| Formula | Symmetry | Method | Remark | Result |
|---|---|---|---|---|
| TaRh2Al | P4/mmm | WC+SOC | - | density of states within about 0.2 eV of the Fermi energy 0.515 states/eV per atom; average Fermi velocity 5.769 10⁵ m/s |
| Ta2O5 | Pmmn | rVV10 | doubtful; without LO-TO splitting | highest phonon wavenumber at q = 0 (without LO–TO splitting) 970 cm⁻¹ |